{"formula": "bare Pt(111)", "case": "one impact of a neutral 6.8 eV Xe atom, incident at 30° from the normal, on a line that passes 0.83 Å from Pt at the top and 1.94 Å from Pt at the top, slab at 0 K", "xc": "r²SCAN molecular dynamics", "remark": "not checked against measurements; one trajectory, not a mean", "outgoing kinetic energy of the scattered xenon projectile [eV]": 2.26, "fraction of incident energy retained by the reflected Xe [%]": 33.3, "off-normal exit angle of the reflected Xe projectile [°]": 41, "Xe scattering angle on reflection (0 = undeflected) [°]": 114}